{"formula": "rhombohedral Cl8 Cs1 Cu2 Pt1", "sg": "R-3, #148", "xc": "r²SCAN+U+rVV10", "magnitude of the Cu spin magnetic moment with spin-orbit coupling [Bohr magnetons]": 0.31, "net spin moment with SOC [μB per formula unit]": 1.00}
{"formula": "orthorhombic Mo2 W1", "sg": "Fmmm, #69", "xc": "r²SCAN", "average imaginary part of the interband relative permittivity (800–2500 nm)": 21}
{"formula": "monoclinic Cs2UO2Br4 (cesium uranyl bromide)", "sg": "P2_1/c, #14", "xc": "r²SCAN+rVV10 shifted to the HSE06 gap", "RI at 589 nm (vibration direction 17° from a)": 1.79, "b-axis refractive index at 589 nm": 1.85, "n(589 nm) at 31° from c": 1.85}
{"formula": "monoclinic Br6 Sn1 V2", "sg": "C2/m, #12", "xc": "r²SCAN+U+rVV10", "mean Bader basin volume V_Bader of Sn [Å³]": 23.1, "mean Bader basin volume V_Bader of V [Å³]": 12.4, "mean Bader basin volume V_Bader of Br [Å³]": 34.9}
{"formula": "CrB-type VB", "sg": "Cmcm", "xc": "r²SCAN", "11 component of the elastic stiffness tensor in Voigt notation [GPa]": 535, "12 component of the elastic stiffness tensor in Voigt notation [GPa]": 130, "13 component of the elastic stiffness tensor in Voigt notation [GPa]": 157, "22 component of the elastic stiffness tensor in Voigt notation [GPa]": 680, "23 component of the elastic stiffness tensor in Voigt notation [GPa]": 76.1, "33 component of the elastic stiffness tensor in Voigt notation [GPa]": 653}
{"formula": "BaAg2SiSe3S", "sg": "P1", "xc": "HSE", "calculated band gap [eV]": 1.39}
{"formula": "orthorhombic Ag1 In1 Np1 S4", "sg": "Imma, #74", "xc": "HSE", "calculated min. direct gap [eV]": 2.16}
{"formula": "Sr2CdCl6", "sg": "P21/c", "xc": "r²SCAN+rVV10", "mean net atomic charge of Sr from Bader analysis [e]": 1.65, "mean net atomic charge of Cd from Bader analysis [e]": 1.18, "mean net atomic charge of Cl from Bader analysis [e]": -0.75}
{"formula": "trigonal Co1 I1 K1 O6", "sg": "P312, #149", "xc": "r²SCAN", "magnitude of the Co spin magnetic moment with spin-orbit coupling [Bohr magnetons]": 0.75}
{"formula": "tetragonal Mn2 Pd9 Sb1", "sg": "P4/mmm, #123", "xc": "r²SCAN", "magnitude of the Mn spin magnetic moment with spin-orbit coupling [Bohr magnetons]": 4.18, "net spin moment with SOC [μB per formula unit]": 9.71}
{"formula": "orthorhombic Sn1 Zr1", "sg": "Pnma, #62", "xc": "r²SCAN", "electric field gradient V_zz at Zr [×10²¹ V/m²]": -1.38, "EFG asymmetry parameter η at the Zr site": 0.68, "unsigned quadrupole coupling constant (QCC) of Zr [MHz]": 5.86, "highest-frequency Zr NQR line [MHz]": 1.64, "electric field gradient V_zz at Sn [×10²¹ V/m²]": 8.56, "EFG asymmetry parameter η at the Sn site": 0.85}
{"formula": "Mg2MnWO6", "sg": "P21/c", "xc": "r²SCAN+U", "maximum spin moment within an atomic sphere [Bohr magnetons]": 4.06, "min E(other magnetic orders) − min E(altermagnetic orders) [meV per magnetic atom]": -2.6}
{"formula": "orthorhombic Ag1 Ga5 Zn6", "sg": "Pmmm, #47", "xc": "r²SCAN", "ω_p [eV]": 7.15, "root-mean-square Fermi velocity [×10⁵ m/s]": 11.1, "product of resistivity and mean free path [×10⁻¹⁶ Ω m²]": 11.3, "lowest plasma frequency ω_p [eV]": 6.04, "maximum plasma frequency [eV]": 7.95, "ρ_0λ along the best axis [×10⁻¹⁶ Ω m²]": 9.24}
{"formula": "monoclinic B1 Fe1 Na3 O7 P1", "sg": "P2_1/m, #11", "xc": "r²SCAN+U", "energy above hull (E_hull) [meV/atom]": 26, "density ρ [g cm⁻³]": 3.06}
{"formula": "rhombohedral Br8 Cd1 In6", "sg": "R-3, #148", "xc": "r²SCAN+rVV10 shifted to the HSE06 gap", "RI (long-wavelength limit)": 2.32, "electronic dielectric constant": 5.40, "index of refraction at 589 nm": 2.53, "birefringence in the long-wavelength limit": 0.033, "Δn(589 nm)": 0.074, "ν_d": 7.4}
{"formula": "rhombohedral Hf6 In1 N1", "sg": "R-3, #148", "xc": "r²SCAN", "ω_p [eV]": 2.63, "root-mean-square Fermi velocity [×10⁵ m/s]": 2.63, "product of resistivity and mean free path [×10⁻¹⁶ Ω m²]": 19.6, "lowest plasma frequency ω_p [eV]": 2.51, "maximum plasma frequency [eV]": 2.85, "ρ_0λ along the best axis [×10⁻¹⁶ Ω m²]": 16.0}